Simulation summary

interstitial O near the interface of monoclinic HfO2(001) on amorphous SiO2, 0.1 Å into the amorphous SiO2 from interface 2, bonded to 2 Si at charge 0, bonded to 2 Si at charge -2
functional: HISS
remark: one site in one model; a metastable level in HSE06; includes a wider rearrangement of the stack; the defect moves or rebonds away from this site; its depth differs with its charge; the same calculation in HSE06 missed its lab check
(-1/-2) charge transition level above the VBM of monoclinic HfO2: 0.79 eV